DFT results

## diamond cubic elemental silicon [Fd-3m, cubic], substitutional selenium adjacent to substitutional tin, charge 0, atom: Se with 3 Si at 2.53 Å and 1 Sn at 2.70 Å, part of the defect
r2SCAN ΔSCF results
remark: such values missed their lab check, which had only other elements; one k-point can split like atoms by about 0.3 eV; less sure, as charge may have moved towards the hole
ΔEB(Se 3d) relative to Se_Si (q = 0): -0.14 eV
final-state contribution to the Se 3d core-level shift relative to Se on the Si site in charge state 0: -0.01 eV

## 2H-tungsten(IV) selenide, oxygen-for-selenium substitution adjacent to hydrogen in an interstitial position, 2H polytype, at the measured lattice, charge -1, atom: Se with 3 W at 2.52 Å, 3.3 Å from the defect
PBEsol ΔSCF on r2SCAN geometries results
remark: such values missed their lab check, which had only other elements; less sure, as charge may have moved towards the hole
Se 3d core-level shift relative to the perfect crystal: -0.48 eV